Calculated properties

Compound, Symmetry, System, Functional, Remark, Result
rhombohedral InAlN2, "R-3m, no. 166", "neutral lithium interstitial (Li_i), -0.5% biaxial epitaxial strain on (0001) (ordered-phase indexing), 28-atom simulation cell, elemental phases as reference", PBEsol, doubtful, defect formation energy 3.21 eV
monoclinic MgSiO3 (magnesium metasilicate), "C2/m, no. 12", "(001)-oriented surface, film thickness 22.2 Å", rigid-ion Morse (force field), -, surface energy 1.59 J/m²